With AM05, we obtain for V4WC4N [R-3m, No. 166] a theoretical band gap of 0.00 eV. Calculations on KRuO3 [R-3, No. 148] (+4.5% equibiaxial strain in (0001), other strain components zero) with LDA yield a theoretical band gap of 0.00 eV. Calculations on Hf2VC2N [Imm2] (on the lattice of Hf2NbC2N) with AM05 yield a theoretical band gap of 0.00 eV. Calculations on LiH2I [P21/m, No. 11] (+0.75% equibiaxial strain in (001)) with revPBE0 yield a theoretical band gap of 6.66 eV. Calculations on C2H9N5O7 [P-1, No. 2] with HISS yield a theoretical band gap of 3.35 eV. With r²SCAN, we obtain for Cs4Mg2Cd2Sb3As [Fmm2, No. 42] (external pressure of 1.5 GPa) a theoretical band gap of 0.61 eV. With DD-PBE0, we obtain for baddeleyite-type TaNO (external pressure of 15 GPa) a theoretical band gap of 2.90 eV. As measured, TaNO (P21/c) at ambient pressure has a band gap of 2.29 eV. Calculations on Hf3Ti2S5Se5 [Cm] (-3% biaxial strain in the (010) plane) with rVV10 yield a theoretical band gap of 0.00 eV. Calculations on strontium zirconate [Cmcm, No. 63] (under +5.4% shear between [100] and [001]) with r²SCAN0 yield a theoretical band gap of 6.14 eV. With HSE06+D3(BJ), we obtain for As2Te5 [C2/m, No. 12] (+2% equibiaxial strain in (100), other strain components zero) a theoretical band gap of 0.00 eV. With r²SCANh, we obtain for BiOF [R-3m] (+4.5% shear strain between [1-100] and [0001]) a theoretical band gap of 4.20 eV. When unstrained BiOF (P4/nmm) is measured, the band gap is 3.6 eV (approximate value). With HSE06+D3, we obtain for nitrogen dioxide [P-1, No. 2] (external pressure of 3 GPa) a theoretical band gap of 3.98 eV.